Simulation summary

Crystal	Space group	System	Theory	Remark	Result
scheelite-type PbWO4	I41/a	(001) surface, 8.9 Å film	MS2	doubtful: it includes the strain energy of another functional's geometry	surface energy σ 0.36 J/m²
cubic BaCl$_{2}$	Fm$\bar{3}$m	-	HSE06@PBE	-	computed E$_{g}$^dir 6.929 eV
MgCdSe2	P3m1	Sb substituting for Se (next to 3 Cd and 1 Mg), 1 in 18	PBEsol+D3(BJ)	-	net spin magnetization integrated over the cell 0.961 μ_B; maximum local spin moment 0.195 μ_B
MoPt2-type Ni$_{2}$V(001)	-	15.0 Å thick film	r²SCAN	-	near-Fermi-level density of states (DOS, window half-width ≈ 0.2 eV) 1.052 states/eV per atom
Li8Cd4SnPd3	Pm-3m	-	GGA-PBEsol	-	near-Fermi-level density of states (DOS, window half-width ≈ 0.4 eV) 0.264 states/eV per atom; ΔH$_{mix}$ relative to Li$_{2}$CdPd (Fm$\bar{3}$m) and Li$_{2}$CdSn (Fm$\bar{3}$m) 11.04 meV atom⁻¹
Se7S	Cm	-	rev-vdW-DF2	-	formation energy 0.11 eV per atom
NaBi	-	(110) film, about 12 Å thick ({100} on the underlying cubic axes), with Li for the outermost Na	GGA-PBEsol	-	average nearest-neighbor distance 3.243 Å; out-of-plane distance between the outermost atoms 9.569 Å; first-neighbor distance from a substitutional site to the film's host atoms 3.152 Å
ordered Sb$_{2}$S$_{1.5}$TeSe$_{0.5}$	Pm	-	PBE+D3(BJ)	-	V/N 27.0 Å^3/atom